Computed values

ScNaGe2O6 pyroxene, free carriers (electrons)
functional: HSE06 + spin-orbit coupling
Seebeck coefficient S at T = 900 K and doping concentration 1e+18 cm⁻³: -541 μV K⁻¹
Seebeck coefficient S at T = 900 K and doping concentration 1e+19 cm⁻³: -344 μV K⁻¹
Seebeck coefficient S at T = 900 K and doping concentration 1e+20 cm⁻³: -162 μV K⁻¹

β-diarsenic tritelluride, valence-band holes
functional: r²SCAN + spin-orbit coupling
remark: The undoped crystal's own electrons and holes change the coefficient by 10 μV/K or more up to 10¹⁸ per cm³ at 300 K, up to 10¹⁹ at 600 K and up to 10²⁰ at 900 K, and the second set's often at heavier doping and lower temperature too. Those values, of which some even have their sign reversed, hang on the gap, and on giving electrons and holes the same relaxation time. r2SCAN usually makes a gap too narrow. HSE06 gives these bands a gap of 0.38 eV
Seebeck coefficient S at T = 900 K and doping concentration 1e+18 cm⁻³: -51 μV K⁻¹
Seebeck coefficient S at T = 900 K and doping concentration 1e+19 cm⁻³: -6 μV K⁻¹
Seebeck coefficient S at T = 900 K and doping concentration 1e+20 cm⁻³: 205 μV K⁻¹
Seebeck coefficient S at T = 900 K and doping concentration 1e+21 cm⁻³: 129 μV K⁻¹

orthorhombic CsN2H5 (space group No. 62), valence-band holes
functional: r²SCAN + spin-orbit coupling
remark: The holes are so heavy that they may hop rather than move in bands, which the calculation assumes
Seebeck coefficient S at T = 900 K and doping concentration 1e+18 cm⁻³: 816 μV K⁻¹
Seebeck coefficient S at T = 900 K and doping concentration 1e+19 cm⁻³: 618 μV K⁻¹
Seebeck coefficient S at T = 900 K and doping concentration 1e+20 cm⁻³: 419 μV K⁻¹
Seebeck coefficient S at T = 900 K and doping concentration 1e+21 cm⁻³: 215 μV K⁻¹

tetragonal SnIn2Te4 (space group No. 82), valence-band holes
functional: HSE06 + spin-orbit coupling
Seebeck coefficient S at T = 900 K and doping concentration 1e+18 cm⁻³: 100 μV K⁻¹
Seebeck coefficient S at T = 900 K and doping concentration 1e+19 cm⁻³: 467 μV K⁻¹
Seebeck coefficient S at T = 900 K and doping concentration 1e+20 cm⁻³: 313 μV K⁻¹
Seebeck coefficient S at T = 900 K and doping concentration 1e+21 cm⁻³: 126 μV K⁻¹